With optB88-vdW//rev-vdW-DF2, we obtain for the CH3CH* fragmentation step giving CH3* + CH* on an Rh(100) slab (remark: the same calculation in rev-vdW-DF2 missed its lab check) a transition-state energy relative to the adsorbed reactant of 0.96 eV.

With r2SCAN+rVV10//rev-vdW-DF2, we obtain for the reaction Cu(P(CH3)3)(Cp)* → Cu(cyclo[CCHCHCHCH])(P(CH3)3)* + H* on Al-terminated θ-CuAl2(001) precovered with 2.7 CH3CH(CH2)CH3 per nm² (slab cell with a surface area of 1.83 nm²) (remark: the same calculation in rev-vdW-DF2 missed its lab check on clean surfaces' barriers; the surface itself rearranges; a bond is so stretched that an adsorbate may be little more than its pieces; the layer rearranges into a higher form than its reference, and a lower one may exist; the barrier may be far too high, as the path may not begin at the reactant's lowest pose; the search may have missed a lower arrangement of the layer) a transition-state energy relative to the adsorbed reactant of 0.97 eV.

With RPBE//rev-vdW-DF2, we obtain for the Ru(0001) surface reaction Ru(cymene)(chd)* → Ru(cyclo[C(CH(CH3)2)CHCHC(CH2)CHCH])(chd)* + H* in the presence of 5.7 CO per nm² (1.59 nm² cell, chd: 1,3-cyclohexadiene, cymene: p-cymene) (remark: the reactant is unbound in this method, so this means little) a transition-state energy relative to the adsorbed reactant of 0.81 eV.

Calculations on Hf(NH3)Br4* → Hf(NH2)Br4* + H* on Hf/N-terminated HfN(100) with RPBE//rev-vdW-DF2 (remark: a much lower path may exist) yield a transition-state energy relative to the adsorbed reactant of 1.73 eV.